β-AlCo by WC → V/N 11.2 A^3/atom
GeSi3 (Cmcm, #63), +3% [001] uniaxial strain by r²SCAN → maximum first-shell bond length around germanium 2.421 angstrom, avg. transverse strain ε_T -0.588 %